First-principles data

additional Cl atom in a-Ta75Si25, average over simulation cells, zero-point energy not included by RPBE on rescaled r²SCAN geometries (remark: not checked against measurements; for H in metallic glasses such barriers are mostly above the measured ones; a learned potential made the glass) → per-atom permeation barrier relative to gaseous Cl2 3.34 eV
hydroxylated α-Al2O3(0001) surface with 15.3 bridging OH groups per nm², band of the symmetric C-H stretch of CH3 bonded to Si (2 modes per cell) at the reacting site before the step O-H* + O-SiMe2(NMe2)* → (O)2SiMe2* + HNMe2 (earlier: SiMe2(NMe2)2 binds at O-H and loses NMe2 as HNMe2), slab model with a cell area of 1.4 nm² by rev-vdW-DF2 (remark: not checked against measurements) → per-cell infrared absorption intensity for light polarized normal to the surface 4.5 km/mol
tetragonal Al2SbAs (P-4m2, no. 115), ruthenium interstitial defect (Ru_i), ordered phase of the alloy by DD-RSH-CAM (remark: a lower state may be missing; spin-orbit coupling matters here, and is left out; less sure for a partly filled d or f shell; this method missed its lab check) → ε(+/0) − Ev 0.66 eV, Ec − ε(+/0) 0.76 eV
amorphous In-Ga-Zn oxide (In:Ga:Zn = 2:3:1), O atom (bonded to 3 In and 1 Zn; 2.71 Å from the defect) at an O vacancy with one H 3.4 Å away (charge -1; as H on metal; the missing O was bonded to 2 In, 1 Ga and 1 Zn; the metals nearest to the vacant site are In at 1.5 Å, In at 1.8 Å, In at 2.6 Å, In at 2.8 Å and Ga at 3.4 Å) by r²SCAN (remark: such values missed their lab check; a learned potential made the glass; metals trap two of the electrons, and in HSE06 such forms are almost never as stable as charge +1) → nuclear quadrupole coupling constant C_Q of ¹⁷O -2.38 MHz, EFG asymmetry parameter η 0.17
baddeleyite-type HfO2, hafnium-site copper (CuHf), -2 charge state with 1 unpaired electron, Cu relaxed away from the lattice site, without free-carrier scattering, 1e20 defects per cm³, orientationally averaged by r²SCAN + T-matrix and Boltzmann transport (remark: this method missed its lab check on dopants that give free carriers; the defect's scattering is probably a little low; leaves out scattering by the defect's spin or reorientation; the host's anharmonic force constants fit less well than usual) → reduction in lattice thermal conductivity at 300 K 21 %, increase in thermal resistivity at 300 K 21 m K/kW
hydroxylated wz-ZnO(0001) with 5.6 bridging OH per nm², etch step *Zn + *OH + HI(g) → *Zn-I + H2O(g) (HI turning OH into H2O), lateral cell size: 1.08 nm² by r²SCAN+rVV10 (remark: the polar slab has an unscreened field) → zero-point correction ΔE_ZPE to the energy of reaction from isolated reactants to isolated products 0.11 eV
Ru72Ta18N10 in amorphous form, rapidly cooled from the melt, vibrations excluded by LDA + Kubo-Greenwood on PBEsol geometries (remark: the same calculation in r2SCAN missed its lab check on glasses; a learned potential made the glass) → ρ_res 119 μΩ-cm
reaction Rh(C2H4)2(acac)* + O* → Rh(CH3C(O)CHC(CH2)O)(C2H4)2* + OH* on Rh(100), acac: acetylacetonate by rev-vdW-DF2 (remark: this method puts whole depositions too far uphill) → ΔE_rxn (species adsorbed separately) -0.53 eV